Computed values

At the r2SCAN+SOC level, In3Te(110) surface in P4/mmm (8.3 Å thick film) (remark: doubtful) shows a density of states within about 0.2 eV of the Fermi level of 0.274 states/eV per atom.
At the PBEsol level, a (110) film of Ni2CuSb (about 10 Å thick, with Zn for the outermost Cu) shows a density of states within about 0.2 eV of the Fermi level of 0.582 states/eV per atom.
At the TASK level, ZrSbSe(100) surface in Immm (3.8 Å thick film) shows a density of states within about 0.2 eV of the Fermi level of 0.104 states/eV per atom.
According to PBEsol, Zr3W3N4(100) surface in C2 (11.8 Å thick film) has a density of states within about 0.2 eV of the Fermi level of 0.493 states/eV per atom.
At the r²SCAN level, Ti5MoZn4(110) surface in P4/mmm (8.9 Å thick film) shows a density of states within about 0.2 eV of the Fermi level of 1.063 states/eV per atom.
According to PBEsol, a (101) film of BaSr2In3 (about 8 Å thick ({310} on the underlying cubic axes), with Al for the outermost In) has a density of states within about 0.2 eV of the Fermi level of 0.676 states/eV per atom.
At the rVV10 level, a film, in (111) orientation, of Pd6Zn2B (thickness: approx. 9 Å, indexing: ordered cell, substitution: Pt for outermost Pd) (remark: doubtful) shows a density of states within about 0.2 eV of the Fermi level of 0.557 states/eV per atom.
At the HSEsol level, YbIr in Pm-3m (remark: doubtful) shows a density of states within about 0.2 eV of the Fermi level of 1.551 states/eV per atom.
According to r²SCAN, Co2Al3(10-11) surface in R-3m (4.7 Å thick film) has a density of states within about 0.2 eV of the Fermi level of 0.385 states/eV per atom and a largest spin moment on one atom of 1.863 μB.
At the r²SCAN level, a film, in (101) orientation, of Mg2PdSn2 (film thickness ~9 Å, plane indexed on the ordered lattice) shows a density of states within about 0.2 eV of the Fermi level of 0.192 states/eV per atom.
At the PBEsol level, the (100) surface of UCoP2 in P4/nmm (3.6 Å film) shows a density of states within about 0.2 eV of the Fermi level of 1.749 states/eV per atom, a spin polarisation near the Fermi level of 67.35 % and a largest spin moment on one atom of 1.570 μB.
At the LDA level, V10Mo(100) surface in C2/m (5.3 Å thick film) shows a density of states within about 0.2 eV of the Fermi level of 1.547 states/eV per atom.
According to PBEsol, LaYPd2In4 in Amm2 has a density of states within about 0.2 eV of the Fermi level of 0.603 states/eV per atom, a shear modulus (Hill average) of 34.42 GPa, a Young's modulus (Hill average) of 91.32 GPa, a Poisson's ratio (Hill average) of 0.326, a longitudinal speed of sound in a polycrystal of 3.987 km/s and a transverse speed of sound in a polycrystal of 2.025 km/s.
At the HSE12s level, the (100) surface of SrNiGa3 in I4mm (10.7 Å film) (remark: doubtful) shows a density of states within about 0.2 eV of the Fermi level of 0.456 states/eV per atom.
According to PBEsol, a film, in (10-11) orientation, of BaFe2H6 (thickness: approx. 9 Å, indexing: ordered cell, substitution: Cl for outermost H) (remark: doubtful: the cells may differ in a second way, such as a distortion that only some of them made, so their differences needn't come from the stated change) has a density of states within about 0.2 eV of the Fermi level of 0.433 states/eV per atom, a spin polarisation near the Fermi level of -64.89 % and a largest spin moment on one atom of 2.278 μB.
According to PBEsol, a film, in (110) orientation, of Nb8Pt (approximately 14 Å thick, with Ti on the outermost Nb sites) has a density of states within about 0.2 eV of the Fermi level of 1.376 states/eV per atom.
According to r²SCAN, γ-Ni(110) surface (7.3 Å thick film) has a density of states within about 0.2 eV of the Fermi level of 1.025 states/eV per atom, a spin polarisation near the Fermi level of -72.94 % and a largest spin moment on one atom of 0.857 μB.
According to r²SCAN, a film, in (100) orientation, of AgAl (approximately 9 Å thick, {110} in cubic notation, with indium replacing the outermost aluminum) (remark: doubtful) has a density of states within about 0.2 eV of the Fermi level of 0.354 states/eV per atom.
According to optB86b-vdW, Ca2Zn3Al in Cm has a density of states within about 0.2 eV of the Fermi level of 0.469 states/eV per atom.
At the PBEsol level, TaNb2W3(101) surface in P4/mmm (12.2 Å thick film) shows a density of states within about 0.2 eV of the Fermi level of 0.873 states/eV per atom.
According to HSE06, Ru3Pt5 in P4/mmm has a density of states within about 0.2 eV of the Fermi level of 0.972 states/eV per atom.
At the PBEsol level, CaPd4In2(100) surface in P42/mnm (11.7 Å thick film) shows a density of states within about 0.2 eV of the Fermi level of 0.424 states/eV per atom.
According to r2SCAN+SOC, VTaC2(100) surface in C2/m (6.5 Å thick film) has a density of states within about 0.2 eV of the Fermi level of 0.469 states/eV per atom.
According to LDA, the (110) surface of TaNbVW in F-43m (11.2 Å film) has a density of states within about 0.2 eV of the Fermi level of 1.235 states/eV per atom.
At the HSE06 level, Sc2HfRu3 in P4/mmm shows a density of states within about 0.2 eV of the Fermi level of 0.413 states/eV per atom.
At the rev-vdW-DF2 level, WAs2 in Cmc21 shows a density of states within about 0.2 eV of the Fermi level of 0.211 states/eV per atom.
At the HISS level, NbRu3Co2Al4 in P4mm shows a density of states within about 0.2 eV of the Fermi level of 0.263 states/eV per atom.
According to r²SCAN, SrMg2Zn2(100) surface in I4/mmm (13.3 Å thick film) has a density of states within about 0.2 eV of the Fermi level of 0.599 states/eV per atom.
According to PBEsol, SrIrCoB2 in I-4m2 has a density of states within about 0.2 eV of the Fermi level of 0.232 states/eV per atom, a shear modulus (Hill average) of 70.48 GPa, a Young's modulus (Hill average) of 172.7 GPa, an elastic constant C11 of 268.6 GPa, an elastic constant C12 of 91.36 GPa and an elastic constant C13 of 37.64 GPa.
According to optB88-vdW, Ta5Ni8(10-11) surface in R-3m (4.1 Å thick film) has a density of states within about 0.2 eV of the Fermi level of 1.240 states/eV per atom.
According to r2SCAN+SOC, MgRuAs(10-10) surface in P-62m (5.8 Å thick film) has a density of states within about 0.2 eV of the Fermi level of 0.686 states/eV per atom.
At the HSE06 level, Ti2PBi(11-20) surface in P63/mmc (3.6 Å thick film) shows a density of states within about 0.2 eV of the Fermi level of 0.414 states/eV per atom.